Mo3 Re1 S8 (Pmm2), (010) in-plane biaxial strain of -2%; PBE+D3(BJ); longest S bond length in the first coordination shell 2.425 Å; out-of-plane strain ε⊥ for the (010) orientation 0.886 %